Simulation summary

Calculations on Zr$_2$TeSe$_6$ in C2/m with PBEsol yield a crystallographic density D$_x$ of 5.639 g/cm^3, a mean distance to the closest neighbouring atom of 2.688 Å, a lattice parameter a of 13.86 Å, a unit cell dimension b of 3.793 Å, a unit-cell parameter c of 9.044 Å and a β (conventional cell) of 103.9 °.
With HSE06, we obtain for Al$_2$AsBi in R3m (on the lattice of Al2AsSb) a computed E$_g$ of 0.6 eV.